Computed values

Task: estimate the r2SCAN+rVV10 result for the reaction O-H* + O-La(C5H5)2* → (O)2La(C5H5)* + CpH (later ligand exchange; following O-H* + LaCp3 → O-La(C5H5)2* + CpH; the grafted La is bonded to one O and two OH of the surface) on a-SiO2 at a surface coverage of 4.1 OH/nm² (cell area 1.45 nm²) (remark: one patch of a glass that a learned potential made; charges from the smooth valence density).
Answer: net Bader charge of the reacting H at the TS 0.48 e, net Bader charge of the reacting O at the TS -1.47 e and net Bader charge of the reacting La at the TS 2.09 e

Task: estimate the r2SCAN result for the Sc-Zr pair (Sc_Al–Zr_Al) in AlN (global-minimum configuration found for each charge state) (remark: not checked against measurements).
Answer: relaxation volume ΔV_rel of the -1 charge state, Fermi energy at the valence band edge 17.6 Å^3, V_rel (q = -1, E_F = CBM) 10.9 Å^3, gradient of formation energy against tensile biaxial strain, (001) plane, charge -1, p-type limit (E_F at VBM) -612 meV/%, lowest slope of formation energy vs. tensile strain among defect orientations, uniaxial stress along [100], charge -1, Fermi level at the valence band maximum -222 meV/% and strain coefficient of the formation energy (tension positive) for uniaxial loading along [100] with free lateral relaxation, most positive over orientations, charge -1, Fermi level at E_V -217 meV/%